Computed values

When Ca5Sn4O13 (Cmc21) is calculated with LDA (remark: this method missed its lab check), the theoretical bandgap energy is 2.90 eV.
When a surface Zr atom (bonded to 6 O, and to O of the adsorbate; 1.6 Å below the adsorbate-free surface's top heavy atom; one of 2 alike) beside intact adsorbed Si(OEt)4 on hydroxylated monoclinic ZrO2(-111), with 4.5 bridging OH per nm² (coverage 0.75 per nm²) is calculated with PBEsol ΔSCF on r²SCAN+rVV10 geometries (remark: its lab check passed, but had no case like this; its calibration, in a metal, may not carry over; a bond of the surface opens; less sure for a transition metal in a compound), the Zr 3d5/2 binding energy (referenced to the vacuum level of the adsorbate-free surface, calibrated to one measured line) is 185.89 eV.
We ran HSE06-D3(BJ)//r²SCAN+rVV10 on the reaction O-Ta(NMe2)4* + O3 → O-Ta(NMe2)3(NMeCH2-OOOH)* (oxidant's insertion; following O-H* + Ta(NMe2)5 → O-Ta(NMe2)4* + HNMe2; the grafted Ta is bonded to one O of the surface) on OH-terminated α-cristobalite SiO₂(101), 4.9 single SiOH/nm² (1.63 nm² surface cell) (remark: not checked against measurements; a higher saddle may lie on the way; a spin crossing wasn't calculated; one determinant describes ozone poorly) and found that its ETS − E(separated reactants) is -0.60 eV and its reverse barrier from an intermediate is 1.80 eV.
When a Zn atom (with a share of the trapped electrons; neighbours O at 2.01, 2.02 and 2.03 Å; nearest metal Zn at 2.59 Å; 4.01 Å from the defect) at interstitial H (charge -1; as a hydroxyl; nearest metals Zn at 2.3 Å, Zn at 2.5 Å, Zn at 2.5 Å, Zn at 2.6 Å and Ga at 2.9 Å) in amorphous In-Ga-Zn-O (In:Ga:Zn = 1:1:4) is calculated with r2SCAN (remark: a learned potential made the glass; it may ionize in a larger cell; metals trap two of the electrons, and in HSE06 such forms are almost never as stable as charge +1; includes a lasting rearrangement of the glass), the change in s-orbital occupation in the atomic sphere relative to the same atom in the defect-free structure is 0.08.
We ran r2SCAN on an O atom (bonded to 3 Ga; 3.36 Å from the defect) at interstitial H (charge -1; as a hydroxyl; nearest metals Ga at 2.4 Å, Ga at 2.5 Å, Ga at 2.5 Å, Ga at 2.7 Å and Ga at 2.9 Å) in a-GaZnO (Ga:Zn = 5:1) (remark: not checked against measurements; a learned potential made the glass; metals trap two of the electrons; includes a lasting rearrangement of the glass; without the cell's charged background, about 0.2 eV higher per unit of positive charge; with the core hole its sign may differ) and found that its initial-state oxygen 1s core-electron binding energy minus its mean value in the film without defects is 0.01 eV and its initial-state ΔBE(O 1s) vs. the same atom without the defect is -0.49 eV.
We ran r2SCAN on the Li–Al complex (Liᵢ–Al_Ge) in Ge (at the measured lattice, charge 0, C3v symmetry, atom: the defect's Al, with 4 Ge and 1 Li as neighbours) and found that its largest eigenvalue of the on-site force-constant matrix (all other atoms held fixed) is 15.3 eV/Å², its self-force constant along the middle principal axis with the rest of the lattice frozen is 8.93 eV/Å² and its minimum principal value of the onsite force-constant tensor Φii (all other atoms clamped) is 8.91 eV/Å².
We ran r²SCAN+rVV10//rev-vdW-DF2 on the dissociation of adsorbed CH₃CH₂CH₂CH₂ into adsorbed CH₃CH₂CH₂CH and H on the Al/Ru-terminated RuAl(110) surface (remark: the same calculation in rev-vdW-DF2 missed its lab check; the slab's lower magnetic state isn't used) and found that its transition-state energy relative to the adsorbed reactant is 0.22 eV.
We ran PBEsol on the band of the bend of OH bonded to two Al (the 2nd highest in wavenumber of 4 such; one mode per cell) at the reacting site after the step O-SiMe3* + ZnEt2 → O-ZnEt* + SiMe3Et (earlier: SiMe3(NMe2) binds at O-H and loses NMe2 as HNMe2) on hydroxylated alpha-Al₂O₃ (0001) carrying 15.3 × 10¹⁴ bridging OH/cm² (cell area 1.4 nm²) (remark: such values missed their lab check in r2SCAN+rVV10; another conformer than in r2SCAN+rVV10; the product may have lower forms) and found that its harmonic normal-mode frequency is 920 cm⁻¹.